Computed values

According to SG4, LaOH (F-43m) has a static dielectric constant of 18. At the DFT (r2SCAN) level, SrPdO3 (C2/m) (+2% biaxial strain in the (010) plane) shows a static dielectric constant of 18. According to DFT (PBEsol), SrCaPb2O6 (Pmc2_1) (remark: doubtful) has a static dielectric constant of 44. At the DFT (PBEsol) level, BiInO2S (P4mm) shows a static dielectric constant of 39.